First-principles data

When the hafnium titanium molybdenum nitride Hf2TiMoN4 (P2/m) is calculated with DFT (PBEsol), the density of electronic states g(E) within roughly 0.2 eV on either side of the Fermi level is 0.322 states/eV per atom, the Hill-averaged shear modulus G_H is 174.4 GPa, the VRH-averaged elastic modulus E is 437.4 GPa, the ν_VRH is 0.254, the longitudinal sound speed in the polycrystalline material is 6.937 km s⁻¹ and the shear sound speed (polycrystalline) is 3.982 km s⁻¹.